Computed values

When the gas-phase reaction CH2CNH → CH2CN + H is calculated with a collision-limit estimate on ωB97M-V//PBE0-D3(BJ) with Lindemann falloff (remark: not checked against measurements), the log10 of an upper bound on the rate constant in s⁻¹ (300 °C, in 100 Pa of N2) is -12.8.
When the gas-phase reaction PtCl2 → PtCl + Cl is calculated with a collision-limit estimate on PBE0-D3(BJ) with Lindemann falloff (remark: not checked against measurements; spin-orbit coupling is treated only roughly), the log10 of an upper bound on the rate constant in s⁻¹ (300 °C, in 100 Pa of N2) is -20.7.
We ran transition-state theory on ωB97M-V//PBE0-D3(BJ) with Lindemann falloff on the gas-phase reaction Pt(CH3)2(cod) → Pt(cyclo[CH2CH2CHCHCH2CHCHCH])(CH3) + CH4 (cod: 1,5-cyclooctadiene) (remark: this method missed its lab check on main-group rates; a bond opens before this saddle, over an unknown barrier) and found that its log10 of an upper bound on the rate constant in s⁻¹ (300 °C, in 100 Pa of N2) is -6.8.
When the gas-phase reaction Si(CH3)3(N(CH3)2) → Si(CH3)3(NCH3) + CH3 is calculated with a collision-limit estimate on PBE0-D3(BJ) with Lindemann falloff (remark: not checked against measurements), the log10 of an upper bound on the rate constant in s⁻¹ (300 °C, in 100 Pa of N2) is -11.4.
We ran a collision-limit estimate on CCSD(T)//PBE0-D3(BJ) with Lindemann falloff on the gas-phase reaction CH2C(OH)CHCO → CH2C(O)CHCO + H (remark: not checked against measurements) and found that its log10 of an upper bound on the rate constant in s⁻¹ (300 °C, in 100 Pa of N2) is -14.3.
When the gas-phase reaction NbCp(CO)4 → Nb(CO)4 + Cp is calculated with a collision-limit estimate on ωB97M(2)//PBE0-D3(BJ) with Lindemann falloff (remark: not checked against measurements), the log10 of an upper bound on the rate constant in s⁻¹ (300 °C, in 100 Pa of N2) is -23.3.
We ran a collision-limit estimate on ωB97M-V//PBE0-D3(BJ) with Lindemann falloff on the gas-phase reaction ZrCpCl3 → ZrCl3 + Cp (remark: not checked against measurements) and found that its log10 of an upper bound on the rate constant in s⁻¹ (300 °C, in 100 Pa of N2) is -18.4.
When the gas-phase reaction Al(iPr-amd)I2 → Al(iPr-amd)I + I (iPr-amd: N,N'-diisopropylacetamidinate) is calculated with a collision-limit estimate on ωB97M(2)//PBE0-D3(BJ) with Lindemann falloff (remark: not checked against measurements), the log10 of an upper bound on the rate constant in s⁻¹ (300 °C, in 100 Pa of N2) is -16.4.
We ran transition-state theory on ωB97M(2)//PBE0-D3(BJ) with Lindemann falloff on the gas-phase reaction AlH2(MeCp) → AlH + cyclo[C(CH3)CHCH2CHCH] (remark: the same calculation in ωB97M-V missed its lab check on main-group rates; a bond opens before this saddle, over an unknown barrier) and found that its log10 of an upper bound on the rate constant in s⁻¹ (300 °C, in 100 Pa of N2) is -6.7.
We ran a collision-limit estimate on CCSD(T)//PBE0-D3(BJ) with Lindemann falloff on the gas-phase reaction cyclo[C(CH2CH3)(SiCl3)CHCHCHCH] → cyclo[C(SiCl3)CHCHCHCH] + C2H5 (remark: not checked against measurements) and found that its log10 of an upper bound on the rate constant in s⁻¹ (300 °C, in 100 Pa of N2) is -5.9.
When the gas-phase reaction Nb((CH3)3CN)(N(CH3)2)3 → Nb((CH3)3CN)(N(CH3)2)2 + N(CH3)2 is calculated with a collision-limit estimate on PBE0-D3(BJ) with Lindemann falloff (remark: not checked against measurements), the log10 of an upper bound on the rate constant in s⁻¹ (300 °C, in 100 Pa of N2) is -10.4.
When the gas-phase reaction MoHCp(CO)3 → MoHCp(CO)2 + CO is calculated with a collision-limit estimate on PBE0-D3(BJ) with Lindemann falloff (remark: not checked against measurements; a ground state's spin is unsure), the log10 of an upper bound on the rate constant in s⁻¹ (300 °C, in 100 Pa of N2) is -3.2.
When the gas-phase reaction cyclo[CH2CH2CH2CH2CH2CH2CHCH] → cyclo[CH2CH2CH2CHCH2CH2CHCH] + H is calculated with a collision-limit estimate on r2SCAN-D4//PBE0-D3(BJ) with Lindemann falloff (remark: not checked against measurements), the log10 of an upper bound on the rate constant in s⁻¹ (300 °C, in 100 Pa of N2) is -15.8.
We ran a collision-limit estimate on PBE0-D3(BJ) with Lindemann falloff on the gas-phase reaction RuOF3 → RuOF2 + F (remark: not checked against measurements; a ground state's spin is unsure) and found that its log10 of an upper bound on the rate constant in s⁻¹ (300 °C, in 100 Pa of N2) is -11.9.
We ran a collision-limit estimate on ωB97M(2)//PBE0-D3(BJ) with Lindemann falloff on the gas-phase reaction WO2I2 → WO2I + I (remark: not checked against measurements) and found that its log10 of an upper bound on the rate constant in s⁻¹ (300 °C, in 100 Pa of N2) is -13.4.
We ran a collision-limit estimate on r2SCAN-D4//PBE0-D3(BJ) with Lindemann falloff on the gas-phase reaction CH3CH2NHCH3 → CH3NHCH2 + CH3 (remark: not checked against measurements) and found that its log10 of an upper bound on the rate constant in s⁻¹ (300 °C, in 100 Pa of N2) is -9.0.
We ran a collision-limit estimate on PBE0-D3(BJ) with Lindemann falloff on the gas-phase reaction Al(N(CH3)2)2(dmap) → Al(CH3NCH2CH(CH3)O)(N(CH3)2)2 + CH3 (dmap: 1-dimethylamino-2-propoxide) (remark: not checked against measurements) and found that its log10 of an upper bound on the rate constant in s⁻¹ (300 °C, in 100 Pa of N2) is -7.1.
We ran a collision-limit estimate on r2SCAN-D4//PBE0-D3(BJ) with Lindemann falloff on the gas-phase reaction WI3 → WI2 + I (remark: not checked against measurements) and found that its log10 of an upper bound on the rate constant in s⁻¹ (300 °C, in 100 Pa of N2) is -13.5.
When the gas-phase reaction CH3N(CH3)CCH → CH3NCCH + CH3 is calculated with a collision-limit estimate on r2SCAN-D4//PBE0-D3(BJ) with Lindemann falloff (remark: not checked against measurements), the log10 of an upper bound on the rate constant in s⁻¹ (300 °C, in 100 Pa of N2) is -2.6.
We ran a collision-limit estimate on ωB97M(2)//PBE0-D3(BJ) with Lindemann falloff on the gas-phase reaction Al(CH3CH(CH2)CH3)2Cp → Al(CH3CH(CH2)CH3)Cp + CH3CH(CH2)CH3 (remark: not checked against measurements) and found that its log10 of an upper bound on the rate constant in s⁻¹ (300 °C, in 100 Pa of N2) is -8.1.
We ran a collision-limit estimate on ωB97M(2)//PBE0-D3(BJ) with Lindemann falloff on the gas-phase reaction Al(C2H5)Cl2 → Al(CH2)Cl2 + CH3 (remark: not checked against measurements) and found that its log10 of an upper bound on the rate constant in s⁻¹ (300 °C, in 100 Pa of N2) is -13.7.
When the gas-phase reaction Al(CH2CHCH2)(CH3)2 → AlH(CH3)2 + CH2CCH2 is calculated with transition-state theory on ωB97M(2)//PBE0-D3(BJ) with Lindemann falloff (remark: the same calculation in ωB97M-V missed its lab check on main-group rates; a bond opens before this saddle, over an unknown barrier), the log10 of an upper bound on the rate constant in s⁻¹ (300 °C, in 100 Pa of N2) is -4.4.
When the gas-phase reaction Pt(CH3)2(cod) → Pt(CH3)2 + cod (cod: 1,5-cyclooctadiene) is calculated with a collision-limit estimate on ωB97M-V//PBE0-D3(BJ) with Lindemann falloff (remark: not checked against measurements), the log10 of an upper bound on the rate constant in s⁻¹ (300 °C, in 100 Pa of N2) is -0.9.
When the gas-phase reaction CH2CCHCCH → CH2CCCCH + H is calculated with a collision-limit estimate on ωB97M-V//PBE0-D3(BJ) with Lindemann falloff (remark: not checked against measurements), the log10 of an upper bound on the rate constant in s⁻¹ (300 °C, in 100 Pa of N2) is -15.5.
When the gas-phase reaction CH3C(CH2)NC(CH3)NC(CH3)CH3 → CH3C(CH2)NCNC(CH3)CH3 + CH3 is calculated with a collision-limit estimate on CCSD(T)//PBE0-D3(BJ) with Lindemann falloff (remark: not checked against measurements), the log10 of an upper bound on the rate constant in s⁻¹ (300 °C, in 100 Pa of N2) is -12.6.
We ran a collision-limit estimate on CCSD(T)//PBE0-D3(BJ) with Lindemann falloff on the gas-phase reaction RhF4 → RhF3 + F (remark: not checked against measurements; a large T1 diagnostic; the program warned about an electronic state) and found that its log10 of an upper bound on the rate constant in s⁻¹ (300 °C, in 100 Pa of N2) is -12.9.
When the gas-phase reaction AlH2(N(CH3)2) → AlH(N(CH3)2) + H is calculated with a collision-limit estimate on CCSD(T)//PBE0-D3(BJ) with Lindemann falloff (remark: not checked against measurements), the log10 of an upper bound on the rate constant in s⁻¹ (300 °C, in 100 Pa of N2) is -15.8.
When the gas-phase reaction Ru(PhEt)(chd) → Ru(chd) + PhEt (PhEt: ethylbenzene, chd: 1,3-cyclohexadiene) is calculated with a collision-limit estimate on ωB97M-V//PBE0-D3(BJ) with Lindemann falloff (remark: not checked against measurements; unsure, as CCSD(T) disagrees), the log10 of an upper bound on the rate constant in s⁻¹ (300 °C, in 100 Pa of N2) is -7.7.
When the gas-phase reaction Ru(dmpd)2 → Ru(CH3C(CH2)CHC(CH2)CH2) + Hdmpd (Hdmpd: 2,4-dimethyl-1,3-pentadiene, dmpd: 2,4-dimethylpentadienyl) is calculated with transition-state theory on PBE0-D3(BJ) with Lindemann falloff (remark: the same calculation in ωB97M-V missed its lab check on main-group rates; the saddle lies below the separated products), the log10 of an upper bound on the rate constant in s⁻¹ (300 °C, in 100 Pa of N2) is -13.8.
When the gas-phase reaction Ru(cod)(CO)3 → Ru(cod)(CO)2 + CO (cod: 1,5-cyclooctadiene) is calculated with a collision-limit estimate on r2SCAN-D4//PBE0-D3(BJ) with Lindemann falloff (remark: not checked against measurements), the log10 of an upper bound on the rate constant in s⁻¹ (300 °C, in 100 Pa of N2) is 4.5.
We ran transition-state theory on PBE0-D3(BJ) with Lindemann falloff on the gas-phase reaction Sc(N(CH3)2)3 → ScH(N(CH3)2)2 + CH3NCH2 (remark: the same calculation in ωB97M-V missed its lab check on main-group rates; the saddle lies below the separated products) and found that its log10 of an upper bound on the rate constant in s⁻¹ (300 °C, in 100 Pa of N2) is 0.7.
When the gas-phase reaction ScCl3 → ScCl2 + Cl is calculated with a collision-limit estimate on ωB97M-V//PBE0-D3(BJ) with Lindemann falloff (remark: not checked against measurements), the log10 of an upper bound on the rate constant in s⁻¹ (300 °C, in 100 Pa of N2) is -30.4.